Simulation summary

compound & space group & method & surface energy [J/m2] \\
\hline
(213) Ce$_{3}$GeO$_{8}$ surface & I$\bar{4}$2m & r²SCAN & 1.1 \\